Simulation summary

| Formula | Case | Method | Remark | Fermi-referenced Ru 3d5/2 XPS binding energy calibrated to a single measured peak [eV] | ΔEB(Ru 3d5/2) relative to the substrate line [eV] | Ru 3d5/2 initial-state shift vs. the substrate line [eV] | Ru 3d5/2 core-level shift from the substrate line (final-state part only) [eV] |
|---|---|---|---|---|---|---|---|
| Ru(0001), with a quarter layer of O in hcp hollows (2×2) | surface Ru atom (bonded to 9 Ru, and to F of the adsorbate; 1.2 Å below the adsorbate-free surface's top heavy atom) beside intact adsorbed SiMe3F, coverage 0.99 per nm² | r2SCAN ΔSCF on r2SCAN+rVV10 geometries | its lab check passed, but had no case like this | 279.64 | -0.36 | -0.31 | -0.05 |